DFT results

According to DFT (r2SCAN), Ti2Co3Zn [P4/mmm] has a Re(ε) at 633 nm of 14 and an ε″(633 nm) of 23.
At the DFT (r2SCAN) level, SrAg<sub>3</sub>Si [P4/nmm] shows a Re(ε) at 633 nm of -3.3 and an ε″(633 nm) of 20.
According to DFT (r2SCAN), Sr2PdPtSn4 [Amm2] has a Re(ε) at 633 nm of 2.8 and an ε″(633 nm) of 14.
At the DFT (r2SCAN) level, MgTa<sub>2</sub>Pd<sub>9</sub> [I4/mmm] shows a Re(ε) at 633 nm of 8.4 and an ε″(633 nm) of 30.
At the DFT (r2SCAN) level, AmS [Fm-3m] shows a Re(ε) at 633 nm of 1.7 and an ε″(633 nm) of 7.0.
At the DFT (r2SCAN) level, Sc<sub>2</sub>NiAl [P4/mmm] shows a Re(ε) at 633 nm of 3.0 and an ε″(633 nm) of 17.
According to DFT (r2SCAN), Zr2CrFe3 [P63/mmc] has a Re(ε) at 633 nm of -2.0 and an ε″(633 nm) of 27.
At the DFT (r2SCAN) level, La3Cu2Si4 [C2/m] shows a Re(ε) at 633 nm of 2.2 and an ε″(633 nm) of 19.